Simulation summary

BaPdGa (P-6m2, #187) / vdW-DF3-opt1 / density of states within about 0.2 eV of the Fermi level: 0.809 states/eV per atom / mean Fermi velocity: 4.370 10⁵ m/s
Li2NaSbBr6 (R-3), on the lattice of NaLi2AsBr6 / r²SCAN / static dielectric constant: 10.7